Calculated properties

With v2-sregTM, we obtain for Zn replacing In in Ag3In (space group P63/mmc) (sublattice concentration 1/6) a D(E) averaged from about 0.4 eV below to about 0.4 eV above EF of 0.312 states/eV per atom.
Calculations on neutral P on the Cu site (site 2 of 2) in ordered ZrCuGe0.5Si0.5P (space group P-4m2) (32-atom host supercell) with r²SCAN+SOC yield a D(E) averaged from about 0.4 eV below to about 0.4 eV above EF of 0.253 states/eV per atom.